DFT results

## Ag₂InGaSe₄ (I4̄)
r²SCAN+rVV10 results
theoretical density: 5.70 g cm⁻³
energy above the convex hull of competing phases: 1 meV atom⁻¹
energy of cohesion: 3.35 eV per atom

## RuSb₄ (C2/m)
Boltzmann equation in r²SCAN results
remark: without scattering by electrons; metallic, and in good metals electrons carry most of the heat; the lattice part leaves out scattering by electrons, so may be too high
ratio of κL in the most conductive direction to that in the least conductive at 300 K (Boltzmann transport, r²SCAN): 1.45
minimum principal component of κph(300 K) from the BTE at the r²SCAN level: 10.70 W/m·K
r²SCAN-calculated mean κph at 300 K: 13.7 W/m·K

## CuMnO2 (C2/m)
Boltzmann equation in r²SCAN results
remark: without scattering by spins
r2SCAN anisotropy ratio (max/min) of the lattice thermal conductivity κL at 300 K: 3.23
r2SCAN phonon thermal conductivity κph in the direction of poorest heat conduction at 300 K: 9.50 W/m·K
direction-averaged lattice contribution to the thermal conductivity at 300 K from Boltzmann transport theory at the r2SCAN level: 22.19 W/m·K

## marcasite-type RuAs2 (Pnnm)
r2SCAN results
ΔHf: -0.5 eV per atom

## YZr3N4 (R-3m)
r²SCAN, intrinsic part, bands filled at 300 K results
σSH (r2SCAN): -17 ħ/e S/cm
r²SCAN intrinsic SHC for a spin current polarized along its flow direction: 24 ħ/e S/cm

## CsMgPdF₅ (Imma)
PBE0 results
calculated band gap: 4.1 eV

## BaGe₂O₅ (C2/c)
HSE06 results
calculated direct gap Eg^dir: 4.98 eV

## Mg₂Cd₂Te₃Se (P4̄m2)
r2SCAN results
ε∞ (r2SCAN): 5.97

## SiO₂ (I4̄2d)
r2SCAN results
bulk modulus B: 26 GPa
observed: SiO2 (amorphous, fused quartz): bulk modulus = 36.5 GPa (approximate)

## TiTe₅ (Cmcm)
optB86b-vdW results
magnetic moment: 0.0 μ_B/atom

## CaAs₂ (I4₁22), (100) slab
r2SCAN results
surface formation energy: 0.3 J m-2

## rutile CrO₂
r²SCAN+U results
ΔHf: -2.1 eV per atom
observed: formation enthalpy = -598 kJ/mol, or -2.066 eV/atom (298 K)

## ordered GaSe₀.₇₅S₀.₂₅ (P6₃mc)
r²SCAN+rVV10 results
BTE-calculated LTC along the a axis at 300 K using r2SCAN: 25.20 W/m·K
lattice thermal cond. κ_latt ∥ b (T = 300 K, r2SCAN, Boltzmann eq.): 25.20 W/m·K
c-axis phonon thermal conductivity κph at T = 300 K (Boltzmann transport equation, r²SCAN meta-GGA): 0.94 W/m·K
r2SCAN BTE mean free path Λ50 at 50% thermal conductivity accumulation at 300 K: 108.5 nm
isotope-pure κph at T = 300 K, averaged over directions (BTE, r2SCAN): 18.09 W/m·K
relative weight of four-phonon processes in the scattering of heat-conducting phonons at 300 K (r2SCAN Boltzmann transport): 9.0 %

## BaCu2As2 (I4/mmm)
r2SCAN results
ħω_p (r²SCAN): 4.31 eV
line resistivity at 8 nm linewidth and 300 K (square cross-section, r2SCAN): 52.7 μΩ·cm
phonon-limited resistivity at 77 K from the Ziman formula (r2SCAN): 10.88 μΩ·cm
Drude relaxation time at 300 K (r2SCAN): 5.3 fs
temperature coefficient of resistivity (TCR) due to electron-phonon scattering at 300 K, calculated with r2SCAN: 0.343 % per K
resistivity ratio of the least conductive to the most conductive direction at the r2SCAN level: 2.22

## K4ThO4 (P-1), temperature: 300
r2SCAN results
c-axis phonon thermal conductivity κph at T = 300 K (Boltzmann transport equation, r²SCAN meta-GGA): 1.07 W/m·K

## CuVF6 (P-1), (010) surface
r2SCAN results
E_vac − E_VBM: 7.4 eV

## Ag₂CdZn₃Ga₂S₈ (P1)
HSE06 results
calculated direct gap Eg^dir: 2.67 eV

## FePd₇ (I4/mmm), (114) slab
r2SCAN results
surface formation energy: 1.6 J m-2

## In4Se (I4/m)
r²SCAN+rVV10, from the Fermi surface results
average plasma frequency: 6.20 eV

## Hg₃In₄S (Cmmm)
r²SCAN+rVV10 results
theoretical density: 9.05 g cm⁻³
energy above the convex hull of competing phases: 28 meV atom⁻¹
energy of cohesion: 2.15 eV per atom
DOS(EF): 0.29 per eV per atom

## CsInO2 (P63/mmc)
G0W0 from r²SCAN results
minimum direct gap from r²SCAN-based G₀W₀: 3.90 eV
lowest direct bandgap relative to the fundamental bandgap (one-shot GW from r2SCAN): 0.00 eV

## chalcopyrite ZnSiN₂
r2SCAN results
ΔHf: -1.0 eV per atom

## pyrite-type ZnSe2 (Pa-3), (210) surface
r2SCAN results
surface formation energy: 0.3 J m-2

## Mg3ZnS4 (P-43m)
r2SCAN results
volume: 22 Å3/atom